Li2HgSiTe4 (space group I-42m) by r2SCAN+rVV10 -> K$_{0}$ 31 GPa